Calculated properties

rev-vdW-DF2 gives the neutral Rb vacancy (12-fold site) in Rb5H3Cl2 (C2/m) (periodic cell with 30 atoms) a net spin moment of the cell of 0.999 μB and a largest spin moment on one atom of 0.069 μB.